We ran DFT (r2SCAN) on an O atom (neighbours Zn at 2.09 Å (which has 5 O), Ga at 2.11 Å (5 O), In at 2.14 Å (5 O), In at 2.18 Å (5 O)) in InGaZnO₄ (amorphous) (defect-free, quenched sample 2) (remark: not checked against measurements; a learned potential made the glass) and found that its initial-state ΔBE(O 1s) vs. the O mean in the defect-free film is -0.28 eV.

We ran DFT (r2SCAN) on an O atom (bonded to 3 In and 1 Ga; 2.97 Å from the defect) at interstitial H (charge -1; as H on metal; nearest metals In at 1.7 Å, In at 2.4 Å, In at 3.1 Å, Zn at 3.3 Å and Zn at 3.6 Å) in amorphous phase of In-Ga-Zn-O with 4:2:3 cation stoichiometry (remark: not checked against measurements; a learned potential made the glass; usually not the lowest form at this charge; without the cell's charged background, about 0.2 eV higher per unit of positive charge; with the core hole its sign may differ) and found that its initial-state ΔBE(O 1s) vs. the O mean in the defect-free film is -0.01 eV and its defect-induced initial-state shift in the O 1s binding energy of the same atom is -0.27 eV.